DFT results

Q: What does r²SCAN give for the (0001) surface of BeO in P63mc (wurtzite structure, 21.9 Å slab, with a stepped cut in a cell of 5.39 × 5.39 Å at 60°, on one of the slab's two faces, for the O atom 0.29 Å below the outermost atom) (remark: may depend on the slab's thickness)?
A: The Bader charge is -1.74 e and the shortest O-Be distance is 1.547 Å.

Task: estimate the r²SCAN result for the ZnSe(1 1 1) surface in F4̄3m, No. 216 (one face of a slab cut with steps, 19.6 Å thick, lateral cell 8.02 by 8.02 Å, included angle 60°, uppermost Zn on that face) (remark: may depend on the slab's thickness).
Answer: Bader charge (the lower of its 2 distinct values) 0.76 e, Bader charge (the higher of its 2 distinct values) 0.82 e, shortest Zn-Se distance (the lower of its 2 distinct values) 2.349 Å and shortest Zn-Se distance (the higher of its 2 distinct values) 2.391 Å